formula, space group, system, theory, result
urea phase IV (CH4N2O), -, at p = 0.5 GPa, r2SCAN+D3(BJ), hole eff. mass (directional harmonic avg.) 3.907 mₑ
Sc6CN2, "C2/m, No. 12", -, DFT-r2SCAN, volume 16 Å³ per atom
Lu9ZnGa2, Cmmm, -, DFT-PBEsol, density 10.18 g/cm³; mean nearest-neighbour distance 3.082 Å; cell length a 4.777 Å; cell length b 14.33 Å; cell parameter along the c axis 8.479 Å; average distance from the Lu site to its first coordination shell 3.237 Å
CaAg2Ga3, P6/mmm, -, DFT (LDA), DOS within ~0.2 eV of E_F 0.285 states/eV per atom